Q: What does DFT-r2SCAN give for CdIn2SnO6 in P-6m2?
A: The DOS near E_F (about ±0.2 eV) is 0.097 states/eV per atom.